Computed values

Si(100)-(2×1) passivated with one H per dimer atom, in which 6.8 H/nm² have been swapped for F, removal of one surface atom as SiF4(g), surface unit cell of 1.18 nm²
functional: HSE06//r2SCAN+rVV10
remark: not checked against measurements; an upper bound
removal energy (at the easiest site found, with any ligands taken from the surface): 4.15 eV